1. rhombohedral Hf2Fe3Ge in R-3m: r2SCAN Hf 5d orbital occupancy per atom 3.2, band center ε_5d − EF of occupied Hf states -2.34 eV, Fe 3d orbital occupancy per atom 6.8, band center ε_3d − EF of occupied Fe states -2.41 eV, Ge 4s orbital occupancy per atom 1.3, band center ε_4s − EF of occupied Ge states -9.85 eV
2. triclinic C24H30O18P6Tb2 in P-1: r2SCAN+rVV10 P 3p orbital occupancy per atom 1.3, centroid of the occupied P 3p PDOS (E_VBM = 0) -6.00 eV, O 2p orbital occupancy per atom 5.0, centroid of the occupied O 2p PDOS (E_VBM = 0) -3.79 eV